{"formula": "NaGaTe2", "sg": "P-4m2", "xc": "DFT (PBEsol)", "cell volume per atom [Å^3/atom]": 33.7}
{"formula": "Ag2AlLaPb", "sg": "I4mm, tetragonal", "case": "I4mm atomic arrangement with 50% mixed pairs", "xc": "PET-MAD-S 1.6 (machine-learned potential)", "cell volume per atom [Å^3/atom]": 23.4}
{"formula": "Mo3Nb4Ru2", "sg": "P-3m1, trigonal", "xc": "DFT (PBEsol)", "cell volume per atom [Å^3/atom]": 15.8}
{"formula": "Pb3Se2SnTe2", "sg": "Cmmm, orthorhombic", "xc": "GFN1-xTB (tight binding)", "cell volume per atom [Å^3/atom]": 27.0}
{"formula": "Mg2Ni3Si", "sg": "R-3m", "xc": "MS-PBEl", "cell volume per atom [Å^3/atom]": 13.1}
{"formula": "SSeW", "sg": "P3m1, trigonal", "xc": "r2SCAN+D3(BJ)", "cell volume per atom [Å^3/atom]": 19.2}
{"formula": "NbAg4", "sg": "I4/m", "xc": "hybrid DFT (HSE06)", "cell volume per atom [Å^3/atom]": 17.4}
{"formula": "AuO2Sb", "sg": "R-3m, rhombohedral", "xc": "r2SCAN+D3(BJ)", "cell volume per atom [Å^3/atom]": 16.0}
{"formula": "ordered ReSe1.5Te0.5", "sg": "P3m1, trigonal", "xc": "rev-vdW-DF2", "cell volume per atom [Å^3/atom]": 21.4}
{"formula": "Al3Cd2GaSe8", "sg": "C2, monoclinic", "xc": "DFT (r2SCAN)", "cell volume per atom [Å^3/atom]": 26.1}
{"formula": "CuGeMn2", "sg": "P4/mmm, tetragonal", "case": "ferromagnetic alignment", "xc": "DFT (r2SCAN)", "remark": "doubtful", "cell volume per atom [Å^3/atom]": 13.2}
{"formula": "Ge6PbSi5", "sg": "C222, orthorhombic", "xc": "PET-OMat-S (machine-learned potential)", "cell volume per atom [Å^3/atom]": 23.4}
{"formula": "AgCu2PSe4", "sg": "I-42m, tetragonal", "xc": "WC", "cell volume per atom [Å^3/atom]": 21.4}
{"formula": "AgCaFTe", "sg": "P4/nmm, tetragonal", "xc": "PET-MAD-S 1.6 (machine-learned potential)", "cell volume per atom [Å^3/atom]": 21.0}
{"formula": "Fe2MnZn3", "sg": "Cmmm, orthorhombic", "xc": "DFT (PBEsol)", "cell volume per atom [Å^3/atom]": 12.2}
{"formula": "Zr3NbAl2C2", "sg": "P3m1", "case": "+1% biaxial strain in the (0001) plane", "xc": "DFT (PBEsol)", "cell volume per atom [Å^3/atom]": 16.4}
{"formula": "Nb2VMn3", "sg": "P63/mmc", "case": "spins parallel", "xc": "DFT (r2SCAN)", "remark": "doubtful", "cell volume per atom [Å^3/atom]": 14.3}
{"formula": "O8SSeTe2", "sg": "Cm, monoclinic", "xc": "DFT (PBEsol)", "cell volume per atom [Å^3/atom]": 15.0}
{"formula": "MgHgO2", "sg": "Pmmn", "xc": "BEEF-vdW", "cell volume per atom [Å^3/atom]": 13.2}
{"formula": "AuCo3Ni4", "sg": "Cm, monoclinic", "xc": "EAM (force field)", "cell volume per atom [Å^3/atom]": 11.8}
{"formula": "AuCoGa2La", "sg": "P4/nmm, tetragonal", "xc": "HSEsol", "cell volume per atom [Å^3/atom]": 18.3}
{"formula": "Sr2ZrPt3Sb4", "sg": "P-4m2", "case": "-2.4% biaxial strain in the (001) plane", "xc": "LDA+SOC", "cell volume per atom [Å^3/atom]": 22.8}
{"formula": "In2Ga3As3Sb2", "sg": "R3m", "case": "-0.75% uniaxial strain along [0001]", "xc": "PET-OMat-S+D3(BJ) (machine-learned potential)", "cell volume per atom [Å^3/atom]": 27.5}
{"formula": "Hg5PbS3Se3", "sg": "P3m1, trigonal", "xc": "PBEsol+D3", "cell volume per atom [Å^3/atom]": 27.2}
{"formula": "Hf6SnBi2", "sg": "P-6", "xc": "DFT (r2SCAN)", "cell volume per atom [Å^3/atom]": 22.8}
{"formula": "AlMo4N2Ru", "sg": "P-6m2, hexagonal", "case": "under uniaxial strain of -0.5% in the [11-20] direction", "xc": "DFT (PBEsol)", "cell volume per atom [Å^3/atom]": 12.4}
{"formula": "CoMoRh", "sg": "P21/m, monoclinic", "xc": "DFT (PBEsol)", "cell volume per atom [Å^3/atom]": 12.9}
{"formula": "O11Sc2Si4", "sg": "P-1, triclinic", "case": "under uniaxial strain of -1.6% in the [100] direction", "xc": "r2SCAN+D3(BJ)", "cell volume per atom [Å^3/atom]": 14.2}
{"formula": "Br2ClRb3", "sg": "P-3m1, trigonal", "xc": "DFT (LDA)", "cell volume per atom [Å^3/atom]": 35.7}
{"formula": "GeMg3O8Sn4", "sg": "Pm, monoclinic", "xc": "rev-vdW-DF2", "cell volume per atom [Å^3/atom]": 16.2}
{"formula": "GaAlNSb", "sg": "Pmn21", "xc": "optB88-vdW", "remark": "doubtful: the cell's symmetry or starting geometry may have kept it from a lower structure", "cell volume per atom [Å^3/atom]": 19.4}
{"formula": "Ba3Sr3Pb2SbGe3", "sg": "C2", "xc": "SevenNet-l3i5 (machine-learned potential)", "cell volume per atom [Å^3/atom]": 35.8}